At the r2SCAN+rVV10 level, a short-circuited metal-insulator-metal stack of hexagonal wurtzite GaN(0001) with RuO₂-terminated SrRuO₃(001) on both sides (8 cation planes thick, cubic perovskite SrRuO3 strained to fit the film, single domain, at the interface that the polarization points toward) (remark: not checked against measurements; an electrode reconstructed; an interface reacted) shows a vertical distance between the outermost film cations and the electrode's surface plane of 2.07 Å, a first-layer buckling of the electrode of 0.96 Å, a Bader charge per unit area of the electrode half nearer the interface of -4.57 e/nm², a mean Bader charge q_Bader of the film's outermost N of -1.60 e and a greatest out-of-plane protrusion of the film's N atoms past its interfacial cation layer of -0.50 Å. According to r2SCAN+rVV10, the short-circuited W(110)/Pca2_1-ZrO₂(001)/W(110) heterostructure (8 cation planes thick, bcc W strained to fit the film, abrupt single-domain model, polarization counted from cubic fluorite, with 1/2 O removed and 1/2 N added for each outermost cation at its top interface, polarized toward the top interface, at the interface that the polarization points toward) (remark: not checked against measurements) has a vertical distance between the outermost film cations and the electrode's surface plane of 2.55 Å, a first-layer buckling of the electrode of 0.33 Å, a Bader charge per unit area of the electrode half nearer the interface of 1.74 e/nm², a mean Bader charge q_Bader of the film's outermost N of -1.56 e, a mean Bader charge q_Bader of the film's outermost O of -1.27 e and a greatest out-of-plane protrusion of the film's N atoms past its interfacial cation layer of 1.28 Å. According to r2SCAN+rVV10, an MFM capacitor at V = 0 (film: Pca21 Hf₀.₅Zr₀.₅O₂ (001), both electrodes: TiN (111) with Ti termination) (8 cation planes thick, ordered alloy, rock-salt TiN strained to fit the film, abrupt single-domain model, polarization counted from cubic fluorite, with Ta in place of all the outermost cations and 1/2 O added for each outermost cation at its top interface, polarized toward the top interface, at the interface that the polarization points toward) (remark: not checked against measurements) has a vertical distance between the outermost film cations and the electrode's surface plane of 2.40 Å, a first-layer buckling of the electrode of 0.35 Å, a Bader charge per unit area of the electrode half nearer the interface of 6.83 e/nm², a mean Bader charge q_Bader of the film's outermost O of -1.31 e and a greatest out-of-plane protrusion of the film's O atoms past its interfacial cation layer of 1.26 Å. According to r2SCAN+rVV10, a shorted capacitor of monoclinic (P21/c) HfO2 (001) between RuAl(110) electrodes (8 cation planes thick, clamped to the polar phase's lattice, twofold axis a along the polar phase's long axis, CsCl-type RuAl strained to fit the film, abrupt single-domain model, at the wider of its two interfaces) (remark: not checked against measurements) has a vertical distance between the outermost film cations and the electrode's surface plane of 2.66 Å, a first-layer buckling of the electrode of 0.52 Å, a Bader charge per unit area of the electrode half nearer the interface of 1.79 e/nm², a mean Bader charge q_Bader of the film's outermost O of -1.34 e and a greatest out-of-plane protrusion of the film's O atoms past its interfacial cation layer of 1.20 Å. According to r2SCAN+rVV10, the short-circuited NiAl(001)/wz-Zn₀.₆₇Mg₀.₃₃O(0001)/NiAl(001) heterostructure with each electrode terminated by its Ni plane (8 cation planes thick, ordered alloy with zigzag chains of the rarer cation, CsCl-type NiAl strained to fit the film, abrupt single-domain model, at the interface that the polarization points toward) (remark: not checked against measurements) has a vertical distance between the outermost film cations and the electrode's surface plane of 2.00 Å, a first-layer buckling of the electrode of 0.14 Å, a Bader charge per unit area of the electrode half nearer the interface of -1.96 e/nm², a mean Bader charge q_Bader of the film's outermost O of -1.39 e and a greatest out-of-plane protrusion of the film's O atoms past its interfacial cation layer of -0.62 Å. At the r2SCAN+rVV10 level, a short-circuited capacitor of monoclinic P21/c Hf₀.₅Zr₀.₅O₂ (001) between O-terminated IrO₂(100) electrodes (8 cation planes thick, ordered alloy, clamped to the polar phase's lattice, twofold axis a along the polar phase's long axis, rutile IrO2 strained to fit the film, abrupt single-domain model, at the wider of its two interfaces) (remark: not checked against measurements; the film reconstructed here) shows a vertical distance between the outermost film cations and the electrode's surface plane of 1.81 Å, a first-layer buckling of the electrode of 0.55 Å, a Bader charge per unit area of the electrode half nearer the interface of -1.36 e/nm², a mean Bader charge q_Bader of the film's outermost O of -1.16 e and a greatest out-of-plane protrusion of the film's O atoms past its interfacial cation layer of 1.22 Å. According to r2SCAN+rVV10, a shorted capacitor of wurtzite ZnO (0001) between IrAl(110) electrodes (8 cation planes thick, CsCl-type IrAl strained to fit the film, abrupt single-domain model, at the interface that the polarization points toward) (remark: not checked against measurements; the electrode is strained by up to 6.5%; an electrode reconstructed) has a vertical distance between the outermost film cations and the electrode's surface plane of 2.34 Å, a first-layer buckling of the electrode of 1.00 Å, a Bader charge per unit area of the electrode half nearer the interface of -0.10 e/nm², a mean Bader charge q_Bader of the film's outermost O of -1.29 e and a greatest out-of-plane protrusion of the film's O atoms past its interfacial cation layer of -0.40 Å. According to r2SCAN+rVV10, a shorted capacitor of polar (Pca21) HfO2 (001) between Mo(110) electrodes (8 cation planes thick, bcc Mo strained to fit the film, abrupt single-domain model, polarization counted from cubic fluorite, with 1 O added for each outermost cation at its top interface, polarized toward the top interface, at the interface that the polarization points away from) (remark: not checked against measurements) has a vertical distance between the outermost film cations and the electrode's surface plane of 2.78 Å, a first-layer buckling of the electrode of 0.27 Å, a Bader charge per unit area of the electrode half nearer the interface of 3.03 e/nm², a mean Bader charge q_Bader of the film's outermost O of -1.25 e and a greatest out-of-plane protrusion of the film's O atoms past its interfacial cation layer of 1.47 Å. According to r2SCAN+rVV10, a capacitor stack at 0 V (film: wurtzite AlN (0001), both electrodes: Ru (0001)) (8 cation planes thick, hcp Ru strained to fit the film, abrupt single-domain model, with 1 N added for each outermost cation at its top interface, polarized toward the top interface, at the interface that the polarization points away from) (remark: not checked against measurements) has a vertical distance between the outermost film cations and the electrode's surface plane of 2.64 Å, a first-layer buckling of the electrode of 0.05 Å, a Bader charge per unit area of the electrode half nearer the interface of 2.92 e/nm², a mean Bader charge q_Bader of the film's outermost N of -2.08 e and a greatest out-of-plane protrusion of the film's N atoms past its interfacial cation layer of 0.57 Å. According to r2SCAN+rVV10, a wurtzite Al₀.₇₅Y₀.₂₅N(0001) thin-film capacitor with its top and bottom Mo(110) electrodes shorted together (8 cation planes thick, ordered alloy with zigzag chains of the rarer cation, bcc Mo strained to fit the film, single domain, at the interface that the polarization points away from) (remark: not checked against measurements; the electrode is strained by up to 5.1%; an interface reacted) has a vertical distance between the outermost film cations and the electrode's surface plane of 2.62 Å, a first-layer buckling of the electrode of 0.52 Å, a Bader charge per unit area of the electrode half nearer the interface of 3.44 e/nm², a mean Bader charge q_Bader of the film's outermost N of -2.04 e and a greatest out-of-plane protrusion of the film's N atoms past its interfacial cation layer of 0.86 Å. According to r2SCAN+rVV10, a short-circuited capacitor of monoclinic P21/c ZrO₂ (001) between O-terminated IrO₂(100) electrodes (8 cation planes thick, clamped to the polar phase's lattice, twofold axis a along the polar phase's long axis, rutile IrO2 strained to fit the film, single domain, at the narrower of its two interfaces) (remark: not checked against measurements; an electrode reconstructed; the film reconstructed here) has a vertical distance between the outermost film cations and the electrode's surface plane of 1.74 Å, a first-layer buckling of the electrode of 0.79 Å, a Bader charge per unit area of the electrode half nearer the interface of -1.26 e/nm², a mean Bader charge q_Bader of the film's outermost O of -1.16 e and a greatest out-of-plane protrusion of the film's O atoms past its interfacial cation layer of 1.49 Å. At the r2SCAN+rVV10 level, a shorted capacitor of tetragonal (P4mm) KNbO3 (001) between V(001) electrodes (17 cation planes thick, ending in KO, bcc V strained to fit the film, started as one domain, polarity named as it started, at the interface that the polarization points away from) (remark: not checked against measurements; the electrode is strained by up to 5.8%; the film split into two opposed domains, so its polarization and field are only means) shows a vertical distance between the outermost film cations and the electrode's surface plane of 2.46 Å, a first-layer buckling of the electrode of 0.56 Å, a Bader charge per unit area of the electrode half nearer the interface of 3.09 e/nm², a mean Bader charge q_Bader of the film's outermost O of -1.21 e and a greatest out-of-plane protrusion of the film's O atoms past its interfacial cation layer of 0.42 Å. According to r2SCAN+rVV10, ferroelectric orthorhombic (Pca2_1) Hf₀.₅Zr₀.₅O₂(111) sandwiched between short-circuited Pt(111) electrodes (6 cation planes thick, ordered alloy, fcc Pt strained to fit the film, abrupt single-domain model, polarization counted from cubic fluorite, with 1/2 O removed for each outermost cation at its top interface, polarized toward the top interface, at the interface that the polarization points toward) (remark: not checked against measurements; an electrode reconstructed) has a vertical distance between the outermost film cations and the electrode's surface plane of 2.43 Å, a first-layer buckling of the electrode of 0.51 Å, a Bader charge per unit area of the electrode half nearer the interface of -5.73 e/nm², a mean Bader charge q_Bader of the film's outermost O of -1.28 e and a greatest out-of-plane protrusion of the film's O atoms past its interfacial cation layer of 0.21 Å. At the r2SCAN+rVV10 level, the short-circuited HfN(111)/wz-Zn₀.₆₇Mg₀.₃₃O(0001)/HfN(111) heterostructure with each electrode terminated by its N plane (8 cation planes thick, ordered alloy with zigzag chains of the rarer cation, rock-salt HfN strained to fit the film, abrupt single-domain model, at the interface that the polarization points toward) (remark: not checked against measurements; an electrode reconstructed) shows a vertical distance between the outermost film cations and the electrode's surface plane of 2.04 Å, a first-layer buckling of the electrode of 0.00 Å, a Bader charge per unit area of the electrode half nearer the interface of -3.40 e/nm², a mean Bader charge q_Bader of the film's outermost O of -1.41 e and a greatest out-of-plane protrusion of the film's O atoms past its interfacial cation layer of -0.59 Å. According to r2SCAN+rVV10, a wurtzite AlN(0001) thin-film capacitor with its top and bottom Pt(111) electrodes shorted together (8 cation planes thick, fcc Pt strained to fit the film, single domain, with 1/3 O added for each outermost cation at its top interface, polarized toward the top interface, at the interface that the polarization points away from) (remark: not checked against measurements; an electrode reconstructed; an interface reacted) has a vertical distance between the outermost film cations and the electrode's surface plane of 2.63 Å, a first-layer buckling of the electrode of 0.35 Å, a Bader charge per unit area of the electrode half nearer the interface of 1.14 e/nm², a mean Bader charge q_Bader of the film's outermost N of -1.96 e and a greatest out-of-plane protrusion of the film's N atoms past its interfacial cation layer of 0.51 Å. According to r2SCAN+rVV10, the short-circuited TiN(111)/wz-Al₀.₆₇Sc₀.₃₃N(0001)/TiN(111) heterostructure with each electrode terminated by its Ti plane (8 cation planes thick, ordered alloy with zigzag chains of the rarer cation, rock-salt TiN strained to fit the film, single domain, with 1/3 F added for each outermost cation at its top interface, polarized toward the top interface, at the interface that the polarization points away from) (remark: not checked against measurements; the electrode is strained by up to 5.6%) has a vertical distance between the outermost film cations and the electrode's surface plane of 2.46 Å, a first-layer buckling of the electrode of 0.08 Å, a Bader charge per unit area of the electrode half nearer the interface of 5.77 e/nm², a mean Bader charge q_Bader of the film's outermost N of -2.18 e and a greatest out-of-plane protrusion of the film's N atoms past its interfacial cation layer of 0.85 Å. According to r2SCAN+rVV10, a shorted capacitor of polar (Pca21) Hf0.5Zr0.5O2 (001) between Mo(110) electrodes (8 cation planes thick, ordered alloy, bcc Mo strained to fit the film, abrupt single-domain model, polarization counted from cubic fluorite, with V in place of all the outermost cations and 1/2 O added for each outermost cation at its top interface, polarized toward the top interface, at the interface that the polarization points away from) (remark: not checked against measurements) has a vertical distance between the outermost film cations and the electrode's surface plane of 2.81 Å, a first-layer buckling of the electrode of 0.27 Å, a Bader charge per unit area of the electrode half nearer the interface of 3.17 e/nm², a mean Bader charge q_Bader of the film's outermost O of -1.24 e and a greatest out-of-plane protrusion of the film's O atoms past its interfacial cation layer of 1.49 Å. According to r2SCAN+rVV10, a wurtzite Al₀.₈₆B₀.₁₄N(0001) thin-film capacitor with its top and bottom Al(111) electrodes shorted together (8 cation planes thick, ordered alloy with zigzag chains of the rarer cation, fcc Al strained to fit the film, abrupt single-domain model, at the interface that the polarization points away from) (remark: not checked against measurements; the electrode is strained by up to 5.2%; an electrode reconstructed) has a vertical distance between the outermost film cations and the electrode's surface plane of 2.85 Å, a first-layer buckling of the electrode of 1.87 Å, a Bader charge per unit area of the electrode half nearer the interface of 6.91 e/nm², a mean Bader charge q_Bader of the film's outermost N of -2.38 e and a greatest out-of-plane protrusion of the film's N atoms past its interfacial cation layer of 0.70 Å. At the r2SCAN+rVV10 level, ferroelectric orthorhombic (Pca2_1) Hf₀.₅Zr₀.₅O₂(111) sandwiched between short-circuited Ir(111) electrodes (6 cation planes thick, ordered alloy, fcc Ir strained to fit the film, abrupt single-domain model, polarization counted from cubic fluorite, with 1/2 O added for each outermost cation at its top interface, polarized away from the top interface, at the interface that the polarization points toward) (remark: not checked against measurements) shows a vertical distance between the outermost film cations and the electrode's surface plane of 2.81 Å, a first-layer buckling of the electrode of 0.19 Å, a Bader charge per unit area of the electrode half nearer the interface of -1.12 e/nm², a mean Bader charge q_Bader of the film's outermost O of -1.24 e and a greatest out-of-plane protrusion of the film's O atoms past its interfacial cation layer of 0.81 Å.